Simulation summary

Calculations on Ni6OF11 in Cm with r²SCAN+U yield a stiffness matrix element C44 of 29.5 GPa, a stiffness matrix element C55 of 69.7 GPa, a stiffness matrix element C66 of 28.2 GPa, a stiffness matrix element C15 of -3.9 GPa, a stiffness matrix element C25 of 33.3 GPa and a stiffness matrix element C35 of -1.2 GPa.